Simulation summary

| compound | symmetry | case | functional | result |
|---|---|---|---|---|
| NaCu4S4 | P-3m1, trigonal | chlorine on the sulfur site (ClS) (next to 3 Cu and 1 S), Cl doping level: 6.25% | r²SCAN | DOS within ~0.4 eV of EF 0.362 states/eV per atom |
| Ti2Rh2CoCuAl2 | P-4m2 | Pb substituting for Al, 1 in 8 | GGA-PBEsol | unit-cell edge length a 4.251 Å; lattice constant c 6.033 Å; average bond length at the dopant site (8 nearest neighbors) 2.722 Å; ΔV_atom/V_atom 2.190 % |
| Ag | - | (311) surface slab, ≈10 Å thick, Ag → Pt substitution at the outermost Ag sites | GGA-PBEsol | electron work function 5.51 eV |
| FeCoPt4Ni2 | I4/mmm, tetragonal | (100) facet, 3.8 Å slab | HSE | DOS within ~0.2 eV of EF 0.344 states/eV per atom; electron spin polarization in an energy window around EF -32.36 %; largest local magnetic moment (spin contribution) 3.658 μB |